Simulation summary

LAK predicts that the (010) GaIn2Sb3 surface in Imm2 (film thickness 20.3 Å) has an electron affinity of 4.00 eV. rev-vdW-DF2 predicts that a sheet of 10H-PbI2 in P3m1 (1 layer) has an electron affinity of 3.98 eV.